DFT results

Within LDA, gamma-MoC [P6̄m2, hexagonal] (-1% biaxial strain parallel to (0001)) is found to have an average volume per atom of 9.9 Å³/atom.

Within PBEsol, CaGe [Cmcm, orthorhombic] is found to have an average volume per atom of 24.0 Å³/atom.